Calculated properties

At the HSE06 level, wurtzite-structure ZnO containing 4.17 at.% lithium and 4.17 at.% boron relative to total cations (fully relaxed, single Zn44Li2B2O48 SQS) (remark: this method missed its lab check) shows a computed band gap (counting any defect levels) of 2.57 eV.

According to ωB97M-V//ωB97X-D3(BJ), the gas-phase reaction GeFCl2⁻ → GeCl2 + F⁻ (remark: not checked against measurements) has a dissociation energy at 0 K of 3.64 eV.

At the ωB97M-V/C-PCM//B3LYP-D4 level, the aqueous cleavage of the Si-C bond of Si(CH2SiH3)2(OH)-CH2SiH3 (a cluster model of SiC or SiCO) by water (3 further explicit waters, in pure water, an alternative to the lowest path found, dissociative path) (remark: this method missed its lab check; rough, as a constrained structure stands in for a saddle) shows a Gibbs energy barrier at 25 °C (largest rise from the reactants or any minimum reached first) of 208.5 kJ/mol.

At the ωB97M(2) with measured sublimation enthalpies level, the reaction Ru(CH2CHCHCH2)(PhEt)(g) → Ru(s) + PhEt(g) + CH2CHCHCH2(g) (PhEt: ethylbenzene) (remark: the same calculation in ωB97M-V missed its lab check) shows a reaction enthalpy at 298 K of -0.17 eV.

According to rev-vdW-DF2 on r2SCAN+rVV10 geometries, the reaction Si-O + HF → Si-F + H-O of one molecule with one Si-O bond in x = 1.75 composition of a-SiOₓ modeled by Si40O70 (a single typical 1.62 Å bond between the attacked Si (bound to 4 O) and the leaving O (bound to 2 Si, bond angle 125°)) (remark: barely checked against measurements; the glass is a bond-switching model; probably about 0.2 eV too low, to judge by coupled cluster on molecules; the attacked bond doesn't fully break) has a transition-state energy (relative to the free gas and the empty glass) of 0.92 eV and an activation barrier (from the molecule's lowest state beside the bond) of 1.31 eV.

According to RPBE//r2SCAN+rVV10, the etch step (*Si)2(*SiH)SnF + HF(g) + H2O(g) → (*Si)(*SiH)SnF2 + *SiH + H2O(g) (HF breaking the Sn-Si back bond, with H2O as the proton's relay; Sn in place of the reacting Si atom) on Si(100)(2×1)-H, one H atop each dimer atom (surface unit cell of 1.18 nm²) (remark: not checked against measurements) has a co-adsorption energy of both molecules before reaction (negative if bound) of -0.47 eV, a reaction energy (from the separated reactants to the separated products) of 0.27 eV, a reaction energy (from the separated reactants to the adsorbed products, before desorption) of 0.24 eV and a desorption energy of the gaseous product of 0.03 eV.

At the transition-state theory with Eckart tunneling on CCSD(T)//ωB97X-D3(BJ) level, the gas-phase reaction NH3 + SiH(OSiH3)3 → H2 + Si(NH2)(OSiH3)3 (second reactant: a molecular model of a hydride; surface modeled: silica) (remark: not checked against measurements) shows a log10 of the rate constant in cm³ molecule⁻¹ s⁻¹ (100 °C, high-pressure limit) of -35.7, a log10 of the rate constant in cm³ molecule⁻¹ s⁻¹ (200 °C, high-pressure limit) of -31.1, a log10 of the rate constant in cm³ molecule⁻¹ s⁻¹ (300 °C, high-pressure limit) of -28.0 and a log10 of the rate constant in cm³ molecule⁻¹ s⁻¹ (400 °C, high-pressure limit) of -25.8.

At the r2SCAN+rVV10//rev-vdW-DF2 level, the reaction 10 Al(CH3)2Cl(g) + TiF4(g) + 7/2 H2(g) → TiAl(s) + 4 Al(CH3)2F(g) + 5 Al(CH3)Cl2(g) + 7 CH4(g) (remark: this method missed its lab check, putting depositions too far uphill) shows an electronic reaction energy of -4.93 eV, a reaction free energy with each gas at 1 bar (200 °C) of -4.55 eV, a reaction free energy with each gas at 1 bar (300 °C) of -4.58 eV and a reaction free energy with each gas at 1 bar (400 °C) of -4.61 eV.